Computed values

* CdTaN2 in P4/mmm, tetragonal: DFT-PBEsol elastic Debye temperature 431.8 K
* RbMgP in P4/nmm, tetragonal: DFT-PBEsol elastic Debye temperature 284.6 K
* Ca2NiPtGa in Imm2, orthorhombic: DFT-HSE06 elastic Debye temperature 269.2 K
* HfPtGa2 in Cmcm, orthorhombic: MACE-MPA-0 (machine-learned potential) elastic Debye temperature 279.6 K
* PbGe2Si3N8 in R-3m: DFT-PBEsol elastic Debye temperature 762.8 K
* BaSrPdGa in R3m, rhombohedral: DFT-HSE06 elastic Debye temperature 94.01 K
* PbGeSi4 in Imm2, orthorhombic: DFT-r2SCAN elastic Debye temperature 381.8 K
* Os2O5 in C2/m, monoclinic: DFT-r2SCAN elastic Debye temperature 364.2 K
* La3PS2 in Immm: DFT-PBEsol elastic Debye temperature 324.6 K
* Pb2HfTiSe6 in P-1: PET-MAD-S 1.6 (machine-learned potential) elastic Debye temperature 149.1 K
* HgZrF6 in R-3, rhombohedral: DFT-r2SCAN (remark: doubtful: it relaxed to a cell whose proportions differ from the given one's by over 8%) elastic Debye temperature 170.9 K
* CsZnAs in P-6m2: DFT-HSE06 elastic Debye temperature 221.6 K
* ScPtPd2 in P4/mmm, tetragonal: DFT-PBEsol elastic Debye temperature 348.5 K
* In3GaAl2P6 in Pmm2, orthorhombic: PET-OMAD-S (machine-learned potential) elastic Debye temperature 343.0 K
* K2Be2PAs in P-6m2, hexagonal: N12 elastic Debye temperature 434.5 K
* Ta4CN3 in P2/m, monoclinic: DFT-PBEsol elastic Debye temperature 564.1 K
* LuIn2AuO6 in P-1, triclinic: DFT-PBEsol elastic Debye temperature 338.8 K
* ZnCdCu4O6 in Pmm2, orthorhombic: DFT-PBEsol elastic Debye temperature 327.7 K
* 2H-CuGaO2: PET-OMAD-S (machine-learned potential) elastic Debye temperature 447.8 K
* Mg2HgS3 in Cc, monoclinic: PET-OMAD-S (machine-learned potential) elastic Debye temperature 237.0 K
* HgInAlTe4 in I-4, tetragonal: optB88-vdW elastic Debye temperature 168.4 K
* TlHgRhI6 in P312: DFT-PBEsol elastic Debye temperature 89.76 K
* ZrCu3NiGa in R3m: PET-OMat-S (machine-learned potential) elastic Debye temperature 326.6 K
* Sr4Ir2Pt2CN3 in Fmmm: MACE-MPA-0 (machine-learned potential) elastic Debye temperature 250.8 K
* B4P2AsSb in Pmm2, orthorhombic: PET-MAD-S 1.6 (machine-learned potential) elastic Debye temperature 709.6 K
* Fr2SnCl4 in I4/mmm: DFT-PBEsol elastic Debye temperature 125.7 K
* Sc2HfO2 in Immm: DFT-HSE06 elastic Debye temperature 490.0 K
* CdPbTeO6 in P312, trigonal: BEEF-vdW elastic Debye temperature 304.3 K
* Na2YInO4 in P2/m, monoclinic: DFT-PBEsol elastic Debye temperature 466.4 K
* TaNbRh2Pt2Zn2 in C222, orthorhombic: DFT-PBEsol elastic Debye temperature 329.0 K
* KRbNa2ZrS3Se in Cm: DFT-PBEsol elastic Debye temperature 140.9 K
* Sc2InAlN4 in P3m1, trigonal: DFT-PBEsol elastic Debye temperature 471.6 K